Relaxed structures from a DFT study of an O vacancy near the interface of SiO2 on GaN(1-100)

They can include metastable forms and reference structures, such as a clean host or a free molecule. Learned potentials proposed many of the starting structures, and made any amorphous part.

A periodic cell (Ga80H4N80O69Si35, charge +2), relaxed in r2SCAN:
268
Lattice="12.7344 0 0 0 10.3688 0 -0.7418 0.9081 25.2844" pbc="T T T"
N 10.866 4.695 0.431
Ga 10.889 2.72 0.6
N 4.549 4.834 0.598
Ga 10.913 7.922 0.639
Ga 1.382 8.025 0.586
N 10.834 9.878 0.632
N 1.448 10.011 0.575
Ga 1.391 2.776 0.667
N 7.685 4.608 0.696
N 1.377 4.731 0.657
Ga 7.726 8.009 0.683
Ga 4.576 2.87 0.781
Ga 4.532 8.053 0.787
N 4.603 10.005 0.809
Ga 7.717 2.693 0.94
N 7.68 9.978 0.89
Ga 12.507 0.224 1.482
Ga 12.469 5.411 1.468
N 12.501 2.175 1.565
Ga 6.144 5.42 1.644
Ga 9.313 5.356 1.553
Ga 2.951 5.465 1.584
N 9.328 7.303 1.623
N 12.537 7.364 1.566
Ga 9.33 0.201 1.717
Ga 2.97 0.271 1.678
N 9.388 2.146 1.723
N 2.967 2.222 1.672
N 2.906 7.407 1.657
N 6.142 7.363 1.668
Ga 6.13 0.259 1.824
N 6.093 2.199 1.819
N 12.503 4.776 3.346
Ga 12.51 2.813 3.406
N 2.971 4.801 3.427
N 9.343 4.765 3.42
Ga 12.53 7.998 3.407
N 12.527 9.962 3.364
Ga 2.965 2.845 3.492
Ga 9.368 2.813 3.517
N 6.148 4.795 3.486
Ga 2.94 8.016 3.488
Ga 6.155 7.994 3.507
Ga 9.347 7.964 3.458
N 9.349 9.921 3.521
N 2.966 9.973 3.489
Ga 6.144 2.845 3.595
N 6.148 9.942 3.6
Ga 1.353 5.421 4.328
Ga 10.945 5.412 4.338
Ga 1.354 0.242 4.358
Ga 4.542 0.242 4.448
Ga 7.768 0.222 4.445
Ga 10.963 0.216 4.369
N 1.356 2.198 4.375
N 7.77 2.181 4.445
N 10.961 2.173 4.408
Ga 4.547 5.437 4.393
Ga 7.764 5.415 4.383
N 1.354 7.373 4.402
N 4.54 7.382 4.418
N 7.758 7.36 4.414
N 10.957 7.362 4.381
N 4.536 2.196 4.455
Ga 1.375 2.833 6.208
Ga 10.951 2.826 6.228
N 1.376 4.789 6.189
N 4.575 4.794 6.239
N 7.773 4.781 6.231
N 10.947 4.782 6.199
Ga 1.384 8.016 6.232
Ga 7.766 8.008 6.244
Ga 10.964 8.005 6.218
N 1.383 9.971 6.21
N 10.961 9.959 6.221
Ga 4.567 2.84 6.266
Ga 7.775 2.827 6.264
Ga 4.563 8.016 6.255
N 4.566 9.966 6.273
N 7.772 9.958 6.277
N 2.963 2.196 7.146
Ga -0.205 5.425 7.132
Ga 2.966 5.432 7.123
Ga 6.182 5.427 7.147
Ga 9.368 5.417 7.144
Ga -0.194 10.606 7.14
Ga 2.968 10.612 7.146
N -0.203 2.191 7.156
N 6.176 2.195 7.173
N 9.368 2.191 7.188
N -0.187 7.377 7.194
N 2.967 7.385 7.193
N 6.164 7.378 7.176
N 9.374 7.37 7.152
Ga 6.169 10.607 7.163
Ga 9.375 10.604 7.152
Ga -0.2 2.841 8.971
Ga 2.991 2.844 8.957
Ga 6.195 2.845 8.993
Ga 9.361 2.833 9.018
N -0.2 4.797 8.992
N 2.981 4.802 8.969
N 6.205 4.799 9.003
N 9.375 4.784 9.002
Ga -0.153 8.025 9.025
Ga 2.994 8.033 9.031
Ga 6.177 8.022 9.006
Ga 9.377 8.02 8.965
N -0.18 9.971 8.99
N 2.995 9.977 8.988
N 6.184 9.971 9.002
N 9.378 9.974 9.004
N 1.395 2.19 9.861
N 4.593 2.195 9.875
Ga 4.587 5.449 9.86
Ga 7.801 5.411 9.946
Ga 10.95 5.405 9.94
Ga 1.397 5.46 9.885
N 7.798 7.368 9.898
N 10.974 7.363 9.926
Ga 1.416 10.599 9.899
Ga 4.587 10.606 9.906
Ga 7.77 10.629 9.898
Ga 10.973 10.621 9.896
N 7.767 2.216 9.977
N 10.958 2.206 9.952
N 4.581 7.401 9.984
N 1.429 7.407 10.056
Ga 1.424 2.892 11.626
Ga 4.597 2.862 11.664
N 4.601 4.82 11.67
N 1.394 4.855 11.712
Ga 7.809 8.044 11.68
Ga 10.927 8.025 11.688
N 1.44 9.955 11.738
N 4.584 9.982 11.744
N 7.774 9.99 11.724
N 10.999 9.963 11.75
Ga 7.749 2.844 11.83
Ga 10.964 2.857 11.776
N 7.836 4.789 11.833
N 10.933 4.808 11.821
Ga 4.631 8.047 11.829
Ga 1.496 8.037 11.933
N 2.989 2.258 12.53
N -0.123 2.186 12.624
Ga 3.027 5.416 12.633
Ga 6.18 5.404 12.64
Ga -0.124 10.616 12.623
Ga 9.369 10.593 12.637
N 9.377 2.155 12.677
Ga -0.177 5.343 12.732
N 6.289 7.357 12.655
N 9.387 7.417 12.711
Ga 3.012 10.649 12.707
Ga 6.172 10.577 12.701
N 6.128 2.177 12.761
Ga 9.385 5.424 12.867
N -0.175 7.336 12.867
N 3.129 7.387 13.068
H 9.408 2.434 13.66
Si 2.933 2.891 14.173
O 2.915 4.482 14.159
O 5.975 4.496 14.195
Si 12.068 8.237 14.217
O 6.162 9.568 14.237
O 9.359 9.741 14.242
H 2.878 10.336 14.182
Si 0.069 2.784 14.265
Si 5.786 2.918 14.349
O -0.159 4.372 14.277
Si 6.403 7.988 14.301
Si 9.29 8.149 14.317
O -0.088 9.68 14.294
O 9.563 5.152 14.693
O 1.543 2.333 14.803
O 4.314 2.392 14.845
Si 3.611 7.51 14.822
O 7.88 7.624 14.944
O 5.194 7.139 14.992
O 10.779 7.741 15.014
O 11.68 1.931 15.066
O 6.754 2.351 15.469
O 3.603 8.95 15.621
O 2.698 6.532 15.759
Si 9.529 4.804 16.273
Si 11.396 2.258 16.622
O 10.502 3.572 16.662
O 8.061 4.275 16.7
Si 7.374 2.828 16.873
O 8.315 1.545 17.076
Si 3.835 9.16 17.211
O 0.096 2.579 17.292
O 9.974 5.985 17.332
O 10.781 1.004 17.441
Si 2.677 6.417 17.385
O 0.276 9.166 17.476
O 2.731 10.289 17.651
O 1.109 6.577 17.86
O 3.483 7.725 17.908
O 5.23 9.611 17.891
O 6.403 2.981 18.137
O 3.28 5.1 18.073
Si 9.332 1.046 18.184
Si 1.323 10.071 18.349
Si 0.282 7.822 18.415
O 8.912 9.983 18.737
Si 10.158 6.557 18.839
Si 0.392 2.495 18.873
O 11.558 7.452 18.883
O 0.814 0.941 19.18
O 4.104 2.796 19.166
O 1.574 3.484 19.19
O 8.881 7.471 19.203
O 9.341 2.181 19.342
Si 3.067 4.01 19.279
O 1.458 8.728 19.45
Si 5.669 2.553 19.496
Si 5.5 9.819 19.506
O 11.865 2.912 19.748
O 5.864 0.984 19.817
Si 8.437 8.893 19.828
O 10.372 5.493 20.036
O 6.803 8.958 19.982
O 4.044 9.474 20.242
Si 10.527 2.329 20.437
Si 2.73 8.632 20.679
O 6.2 3.401 20.774
O 3.209 4.587 20.768
O 3.124 7.104 20.754
O 10.875 0.83 20.886
O 8.1 5.213 21.198
O 5.45 5.883 21.189
O 9.281 9.13 21.205
Si 9.692 4.965 21.419
O 10.026 3.381 21.541
Si 3.852 5.859 21.485
Si 6.591 4.764 21.561
O 11.944 8.933 21.766
Si 10.611 9.881 21.786
O 1.883 9.131 21.916
O 10.314 5.67 22.759
Si 0.479 9.277 22.758
O 3.443 5.847 23.051
O 0.282 10.865 23.075
O 6.556 4.674 23.178
O 10.491 10.436 23.283
O 8.188 11.048 23.807
O 2.611 11.209 23.807
O 8.235 6.548 23.911
O 5.41 11.071 23.869
Si 9.838 6.432 24.126
O 5.599 6.844 24.122
O 0.55 8.42 24.111
Si 1.08 1.262 24.236
Si 9.716 1.04 24.284
O 0.783 2.828 24.346
Si 6.846 5.847 24.255
Si 4.007 6.638 24.346
O 10.394 7.906 24.346
O 10.071 2.601 24.363
Si 6.839 1.172 24.535
Si 4.003 1.285 24.48
O 4.026 2.882 24.518
O 3.436 8.118 24.487
H 7.066 8.712 24.461
O 6.939 2.746 24.654
H 0.667 5.98 24.976

A periodic cell (Ga80H4N80O69Si35, charge +2), relaxed in HSE06:
268
Lattice="12.7344 0 0 0 10.3688 0 -0.7418 0.9081 25.2844" pbc="T T T"
N 10.87 4.69 0.446
Ga 10.891 2.715 0.612
N 4.553 4.826 0.611
Ga 1.385 8.024 0.591
N 10.835 9.874 0.645
N 1.449 10.011 0.587
Ga 1.394 2.772 0.68
N 7.689 4.603 0.708
N 1.38 4.727 0.67
Ga 10.915 7.918 0.652
Ga 7.727 8.007 0.698
Ga 4.577 2.861 0.792
Ga 4.535 8.044 0.797
N 4.604 9.998 0.82
Ga 7.718 2.686 0.945
N 7.681 9.976 0.903
Ga 12.509 0.222 1.492
Ga 12.473 5.408 1.479
N 12.503 2.172 1.575
Ga 9.316 5.353 1.563
Ga 2.954 5.461 1.593
N 9.33 7.3 1.632
N 12.541 7.363 1.575
Ga 9.331 0.199 1.725
Ga 2.973 0.268 1.686
N 9.388 2.144 1.732
N 2.969 2.218 1.683
Ga 6.147 5.415 1.652
N 2.907 7.404 1.664
N 6.143 7.358 1.679
Ga 6.13 0.256 1.832
N 6.095 2.196 1.828
Ga 12.513 2.811 3.415
N 2.974 4.799 3.435
N 9.346 4.763 3.429
N 12.506 4.775 3.356
Ga 12.534 7.996 3.415
N 12.53 9.96 3.373
Ga 2.968 2.842 3.5
Ga 9.369 2.81 3.525
N 6.151 4.792 3.494
Ga 2.943 8.013 3.494
Ga 6.157 7.99 3.516
Ga 9.35 7.962 3.466
N 9.351 9.919 3.528
N 2.969 9.971 3.497
Ga 6.146 2.842 3.602
N 6.15 9.94 3.608
Ga 1.356 5.419 4.336
Ga 10.947 5.41 4.345
Ga 1.357 0.24 4.365
Ga 10.965 0.214 4.376
N 1.359 2.196 4.383
N 10.963 2.171 4.414
Ga 4.55 5.434 4.4
Ga 7.767 5.413 4.39
N 1.358 7.371 4.408
N 4.542 7.38 4.425
N 7.761 7.358 4.42
N 10.96 7.36 4.386
Ga 4.544 0.238 4.454
Ga 7.77 0.219 4.451
N 4.538 2.194 4.462
N 7.772 2.179 4.452
Ga 1.379 2.831 6.214
Ga 10.954 2.824 6.234
N 1.38 4.788 6.196
N 4.579 4.792 6.246
N 7.776 4.78 6.238
N 10.951 4.781 6.206
Ga 1.388 8.014 6.237
Ga 7.769 8.006 6.249
Ga 10.967 8.004 6.223
N 1.386 9.97 6.216
N 10.964 9.958 6.228
Ga 4.57 2.838 6.271
Ga 7.778 2.825 6.269
Ga 4.566 8.014 6.26
N 4.569 9.964 6.279
N 7.775 9.957 6.283
Ga -0.201 5.423 7.137
Ga 2.97 5.43 7.129
Ga 9.371 5.415 7.149
Ga -0.19 10.605 7.144
N -0.2 2.191 7.161
N 2.967 2.196 7.152
N 6.179 2.195 7.178
N 9.371 2.19 7.193
Ga 6.185 5.425 7.153
N -0.183 7.376 7.197
N 2.971 7.384 7.198
N 6.167 7.377 7.18
N 9.377 7.369 7.156
Ga 2.971 10.61 7.151
Ga 6.172 10.605 7.167
Ga 9.378 10.603 7.155
Ga -0.195 2.84 8.974
Ga 2.996 2.843 8.963
Ga 6.198 2.844 8.997
Ga 9.365 2.833 9.021
N -0.195 4.798 8.997
N 2.986 4.802 8.973
N 6.209 4.799 9.007
N 9.378 4.784 9.007
Ga -0.149 8.024 9.027
Ga 2.999 8.032 9.035
Ga 6.181 8.02 9.008
Ga 9.38 8.019 8.967
N -0.176 9.971 8.993
N 2.999 9.977 8.993
N 6.187 9.97 9.005
N 9.382 9.974 9.008
N 1.4 2.192 9.866
N 4.598 2.195 9.881
Ga 4.591 5.449 9.864
Ga 7.805 5.41 9.949
Ga 10.954 5.405 9.942
Ga 1.402 5.46 9.888
N 7.801 7.368 9.9
N 10.977 7.363 9.925
Ga 1.42 10.599 9.902
Ga 4.591 10.606 9.909
Ga 7.774 10.629 9.899
Ga 10.977 10.621 9.897
N 7.771 2.216 9.979
N 10.963 2.207 9.954
N 4.585 7.402 9.987
N 1.433 7.408 10.058
Ga 1.428 2.894 11.63
Ga 4.604 2.864 11.67
N 4.606 4.821 11.673
N 1.4 4.857 11.714
Ga 7.813 8.045 11.681
Ga 10.931 8.025 11.685
N 1.443 9.956 11.74
N 4.589 9.982 11.746
N 7.778 9.99 11.723
N 11.005 9.963 11.749
Ga 7.755 2.844 11.832
Ga 10.97 2.858 11.777
N 7.842 4.79 11.836
N 10.937 4.809 11.823
Ga 4.636 8.047 11.831
Ga 1.499 8.039 11.934
N 2.994 2.26 12.531
N -0.119 2.188 12.626
Ga 3.032 5.414 12.635
Ga 6.185 5.402 12.641
Ga -0.119 10.618 12.623
Ga 9.374 10.591 12.632
N 9.383 2.153 12.672
Ga -0.172 5.345 12.729
N 6.293 7.357 12.653
N 9.392 7.419 12.706
Ga 6.178 10.577 12.7
Ga 3.016 10.651 12.705
N 6.136 2.177 12.766
Ga 9.389 5.428 12.869
N -0.175 7.34 12.861
N 3.135 7.387 13.066
H 9.415 2.427 13.654
Si 2.94 2.891 14.171
O 2.921 4.478 14.157
O 5.978 4.492 14.19
Si 12.062 8.242 14.204
O 6.172 9.566 14.23
O 9.368 9.738 14.234
H 2.88 10.338 14.187
Si 0.079 2.791 14.264
O -0.147 4.375 14.271
Si 6.409 7.99 14.295
Si 9.294 8.15 14.31
O -0.086 9.677 14.288
Si 5.79 2.919 14.354
O 9.558 5.17 14.699
O 1.55 2.338 14.801
O 4.318 2.392 14.841
Si 3.621 7.513 14.819
O 7.884 7.631 14.936
O 5.201 7.143 14.984
O 10.782 7.744 15.004
O 11.693 1.946 15.071
O 6.745 2.365 15.489
O 3.614 8.949 15.62
O 2.714 6.533 15.755
Si 9.526 4.82 16.275
Si 11.398 2.279 16.621
O 10.498 3.586 16.649
O 8.06 4.292 16.702
Si 7.374 2.848 16.886
O 8.318 1.571 17.089
Si 3.845 9.156 17.209
O 0.088 2.608 17.301
O 9.975 5.989 17.342
O 10.783 1.022 17.43
Si 2.692 6.418 17.378
O 0.284 9.163 17.485
O 2.738 10.279 17.645
O 1.128 6.583 17.854
O 3.501 7.721 17.902
O 5.234 9.613 17.895
O 3.288 5.103 18.07
Si 9.343 1.065 18.184
O 6.416 3 18.156
Si 1.335 10.067 18.348
Si 0.298 7.819 18.418
O 8.923 10.004 18.735
Si 10.168 6.568 18.844
Si 0.404 2.5 18.874
O 11.581 7.439 18.885
O 0.825 0.945 19.159
O 4.12 2.821 19.183
O 1.592 3.48 19.184
O 8.902 7.497 19.202
O 9.373 2.19 19.346
Si 3.074 4.023 19.281
O 1.474 8.728 19.449
Si 5.68 2.564 19.511
Si 5.505 9.829 19.506
O 5.86 0.994 19.817
O 11.893 2.914 19.77
Si 8.449 8.916 19.824
O 10.371 5.513 20.048
O 6.816 8.978 19.976
O 4.053 9.483 20.244
Si 10.548 2.341 20.448
Si 2.74 8.646 20.688
O 6.216 3.397 20.793
O 3.196 4.614 20.765
O 3.147 7.125 20.788
O 10.886 0.847 20.91
O 8.105 5.215 21.208
O 5.454 5.87 21.208
O 9.288 9.154 21.201
Si 9.696 4.976 21.428
O 10.041 3.397 21.542
Si 3.856 5.864 21.5
Si 6.601 4.762 21.577
O 11.945 8.947 21.778
Si 10.615 9.896 21.796
O 1.878 9.151 21.909
O 10.31 5.673 22.774
Si 0.482 9.287 22.764
O 3.452 5.837 23.065
O 0.283 10.87 23.09
O 6.579 4.676 23.192
O 10.484 10.435 23.295
O 8.187 11.042 23.827
O 2.61 11.206 23.824
O 8.24 6.555 23.938
O 5.408 11.063 23.884
Si 9.842 6.429 24.143
O 5.602 6.833 24.138
O 0.562 8.431 24.113
Si 9.713 1.035 24.3
Si 1.083 1.261 24.251
Si 6.855 5.847 24.271
O 10.066 2.593 24.381
O 0.787 2.824 24.361
Si 4.013 6.626 24.361
O 10.403 7.896 24.367
Si 6.836 1.164 24.549
Si 4.003 1.278 24.494
O 4.025 2.871 24.534
O 3.443 8.102 24.503
H 7.054 8.713 24.469
O 6.93 2.735 24.663
H 0.668 5.97 24.99

A periodic cell (Ga80H4N80O69Si35, charge +1, net moment 1 μB), relaxed in HSE06:
268
Lattice="12.7344 0 0 0 10.3688 0 -0.7418 0.9081 25.2844" pbc="T T T"
N 10.867 4.696 0.441
Ga 10.889 2.721 0.611
N 4.552 4.834 0.611
Ga 1.382 8.03 0.589
N 10.833 9.88 0.642
N 1.447 10.017 0.583
Ga 1.391 2.778 0.678
N 7.687 4.61 0.705
N 1.378 4.733 0.667
Ga 10.912 7.923 0.652
Ga 7.724 8.013 0.697
Ga 4.576 2.869 0.792
Ga 4.534 8.052 0.799
N 4.602 10.005 0.817
Ga 7.716 2.693 0.945
N 7.678 9.983 0.9
Ga 12.507 0.228 1.494
Ga 12.471 5.414 1.48
N 12.501 2.178 1.571
Ga 9.314 5.359 1.563
Ga 2.951 5.468 1.594
N 9.327 7.307 1.629
N 12.539 7.369 1.571
Ga 9.328 0.205 1.725
Ga 2.97 0.274 1.685
N 2.967 2.225 1.678
N 9.385 2.15 1.728
Ga 6.146 5.422 1.654
N 2.904 7.411 1.661
N 6.141 7.365 1.677
Ga 6.128 0.263 1.832
N 6.093 2.203 1.825
Ga 12.51 2.816 3.416
N 2.971 4.804 3.431
N 9.343 4.769 3.424
N 12.503 4.78 3.351
Ga 12.53 8.001 3.416
N 12.527 9.965 3.368
Ga 2.965 2.847 3.501
Ga 9.366 2.816 3.525
N 6.149 4.798 3.49
Ga 2.939 8.018 3.495
Ga 6.154 7.996 3.519
Ga 9.347 7.967 3.468
N 9.348 9.925 3.523
N 2.965 9.976 3.491
Ga 6.143 2.848 3.603
N 6.146 9.946 3.602
Ga 1.353 5.424 4.339
Ga 10.944 5.415 4.348
Ga 1.354 0.244 4.367
Ga 10.962 0.218 4.377
N 1.356 2.201 4.377
N 7.769 2.185 4.446
N 10.96 2.177 4.408
Ga 4.547 5.439 4.402
Ga 7.764 5.419 4.393
N 1.355 7.376 4.404
N 4.538 7.385 4.419
N 7.758 7.364 4.418
N 10.957 7.365 4.382
Ga 4.54 0.244 4.455
Ga 7.766 0.225 4.452
N 4.535 2.199 4.456
Ga 1.374 2.834 6.216
Ga 10.95 2.828 6.235
N 1.376 4.791 6.191
N 4.575 4.796 6.239
N 7.773 4.785 6.233
N 10.946 4.785 6.2
Ga 1.382 8.017 6.242
Ga 10.963 8.007 6.228
N 1.382 9.973 6.208
N 10.96 9.962 6.219
Ga 4.565 2.841 6.272
Ga 7.775 2.83 6.271
Ga 4.561 8.017 6.263
Ga 7.767 8.009 6.255
N 4.563 9.968 6.272
N 7.77 9.961 6.274
N 2.963 2.197 7.145
Ga -0.206 5.426 7.143
Ga 2.966 5.433 7.131
Ga -0.194 10.605 7.148
N -0.204 2.193 7.152
N 6.174 2.198 7.17
N 9.366 2.193 7.184
Ga 6.182 5.428 7.155
Ga 9.368 5.421 7.155
N -0.188 7.378 7.192
N 2.967 7.386 7.191
N 6.163 7.38 7.173
N 9.374 7.374 7.155
Ga 2.965 10.611 7.155
Ga 6.167 10.608 7.166
Ga 9.374 10.605 7.156
Ga -0.202 2.84 8.976
Ga 2.988 2.841 8.965
Ga 6.194 2.845 8.997
Ga 9.364 2.836 9.023
N -0.201 4.797 8.99
N 2.983 4.799 8.965
N 6.205 4.8 9
N 9.376 4.787 9.002
Ga -0.161 8.019 9.039
Ga 2.989 8.031 9.041
Ga 6.177 8.021 9.012
Ga 9.389 8.02 8.984
N -0.182 9.969 8.981
N 2.991 9.976 8.985
N 6.179 9.972 8.994
N 9.374 9.976 8.991
N 1.394 2.186 9.856
N 4.593 2.193 9.873
N 10.958 2.206 9.941
Ga 4.586 5.448 9.864
Ga 1.397 5.458 9.89
N 7.795 7.369 9.889
N 10.972 7.371 9.938
Ga 1.408 10.591 9.911
Ga 4.583 10.602 9.907
Ga 7.769 10.628 9.892
Ga 10.97 10.615 9.9
N 7.765 2.218 9.968
Ga 7.803 5.413 9.951
Ga 10.95 5.417 9.953
N 1.431 7.403 10.047
N 4.58 7.4 9.981
Ga 1.412 2.879 11.629
Ga 4.596 2.859 11.668
N 1.4 4.839 11.703
N 4.604 4.816 11.667
Ga 7.827 8.043 11.678
N 1.431 9.947 11.732
N 4.582 9.977 11.737
N 7.766 9.99 11.703
N 10.985 9.964 11.717
Ga 7.755 2.845 11.828
Ga 10.972 2.852 11.775
N 7.838 4.791 11.829
N 10.936 4.8 11.816
Ga 4.629 8.042 11.836
Ga 10.991 8.017 11.751
Ga 1.45 8.026 11.951
N 2.988 2.247 12.52
N -0.127 2.163 12.615
Ga 3.023 5.41 12.63
Ga 6.185 5.406 12.637
N 6.293 7.358 12.641
Ga 9.376 10.583 12.616
N 9.377 2.15 12.655
Ga -0.171 5.377 12.725
N 9.387 7.424 12.687
Ga -0.156 10.563 12.657
Ga 2.996 10.634 12.696
Ga 6.176 10.57 12.689
N 6.132 2.174 12.758
N -0.192 7.339 12.827
Ga 9.397 5.446 12.863
N 3.143 7.375 13.07
H 9.41 2.424 13.637
O 2.92 4.464 14.146
Si 0.072 2.781 14.241
Si 2.931 2.877 14.159
O -0.147 4.363 14.246
O 5.969 4.487 14.183
O -0.15 9.648 14.244
O 6.157 9.565 14.219
O 9.294 9.765 14.22
H 2.895 10.327 14.18
Si 5.781 2.914 14.343
Si 6.431 7.992 14.285
Si 9.333 8.171 14.298
Si 12.295 8.087 14.459
O 9.54 5.107 14.685
O 1.542 2.328 14.791
O 4.311 2.383 14.833
Si 3.638 7.497 14.817
O 7.902 7.634 14.913
O 5.224 7.15 14.984
O 10.761 7.742 14.97
O 11.684 1.956 15.069
O 6.733 2.367 15.488
O 3.613 8.934 15.627
O 2.782 6.492 15.774
Si 9.523 4.809 16.265
Si 11.4 2.281 16.616
O 10.501 3.587 16.676
O 8.058 4.284 16.717
Si 7.361 2.847 16.881
O 8.298 1.565 17.098
Si 3.848 9.154 17.208
O 0.093 2.593 17.305
O 9.959 5.983 17.337
O 10.779 1.028 17.432
Si 2.715 6.418 17.386
O 0.275 9.196 17.503
O 2.746 10.281 17.652
O 1.149 6.59 17.855
O 3.512 7.726 17.921
O 5.236 9.618 17.899
O 3.305 5.111 18.106
Si 9.34 1.069 18.179
O 6.395 2.998 18.152
Si 0.297 7.823 18.383
Si 1.343 10.077 18.358
O 8.928 10.009 18.742
Si 10.168 6.568 18.826
Si 0.406 2.502 18.875
O 11.585 7.433 18.864
O 0.849 0.957 19.181
O 4.108 2.813 19.207
O 1.583 3.497 19.191
O 8.907 7.499 19.203
O 9.366 2.191 19.348
Si 3.07 4.024 19.299
O 1.482 8.732 19.448
Si 5.673 2.561 19.511
Si 5.506 9.828 19.507
O 5.859 0.993 19.826
O 11.893 2.913 19.772
Si 8.452 8.917 19.822
O 10.371 5.522 20.043
O 6.819 8.978 19.979
O 4.059 9.477 20.254
Si 10.544 2.345 20.443
Si 2.737 8.643 20.678
O 6.216 3.4 20.79
O 3.191 4.604 20.79
O 3.139 7.122 20.793
O 10.882 0.855 20.916
O 8.103 5.222 21.205
O 5.448 5.871 21.209
O 9.287 9.155 21.205
Si 9.696 4.984 21.418
O 10.039 3.404 21.537
Si 3.851 5.864 21.505
Si 6.599 4.765 21.573
O 11.944 8.952 21.778
Si 10.613 9.9 21.795
O 1.881 9.151 21.907
O 10.306 5.679 22.769
Si 0.486 9.292 22.758
O 3.45 5.842 23.071
O 0.285 10.875 23.086
O 6.578 4.682 23.189
O 10.483 10.438 23.297
O 8.185 11.05 23.824
O 2.609 11.216 23.82
O 8.238 6.561 23.933
O 5.407 11.072 23.882
Si 9.839 6.434 24.14
O 5.602 6.84 24.134
O 0.562 8.438 24.11
Si 1.081 1.267 24.249
Si 9.712 1.04 24.299
Si 6.853 5.853 24.268
O 10.065 2.598 24.378
O 0.784 2.83 24.357
Si 4.013 6.635 24.363
O 10.4 7.902 24.364
Si 6.835 1.171 24.548
Si 4.002 1.286 24.493
O 4.023 2.879 24.532
O 3.445 8.112 24.502
H 7.051 8.722 24.467
O 6.928 2.743 24.662
H 0.666 5.978 24.987
